Calculated properties

ordered In$_{0.2}$Ga$_{0.2}$Al$_{0.6}$N (Cm), substitutional Zn impurity at the Al site (site 2 of 3), sublattice concentration 1/9 by r²SCAN -> substitutional energy 4.50 eV
dimolybdenum carbide (P$\bar{3}$1m), substitutional Ti impurity at the Mo site, sublattice concentration 1/18 by r²SCAN -> substitutional energy -1.60 eV